DFT results

Crystal & Symmetry & System & Method & Remark & Result \\
\hline
Zr$_{2}$CSn MAX phase & P6$_{3}$/mmc, no. 194 & boron at the carbon position, substitution level 1/8 & r2SCAN+rVV10 & doubtful: it includes the strain energy of another functional's geometry & ΔE$_{sub}$ 0.80 eV \\
(010)-oriented InGaS$_{3}$ surface & Cc, no. 9 & 6.7 Å thick film & PBEsol & - & average distance from each atom to its closest neighbor 2.343 Å; slab thickness between the outermost nuclei 6.922 Å; minimum nearest-neighbour distance 2.253 Å \\